Computed values

MgO(100) after 2.8 per nm² O-to-2 F replacements on the bare surface, recoil ejection of F from the surface, F atom 2.01 Å below the topmost atom, with 4 F-Mg bonds to the surface, 17.41 eV recoil along the outward surface normal, 1.41 nm² cell, 0 K, single trajectory
functional: r2SCAN molecular dynamics
E_kin,⊥ of the F atom at 37.01 fs: 4.61 eV
E_kin,⊥ of the F atom at 44.47 fs: 3.94 eV
E_kin,⊥ of the F atom at 53.44 fs: 3.45 eV
E_kin,⊥ of the F atom at 61.58 fs: 3.20 eV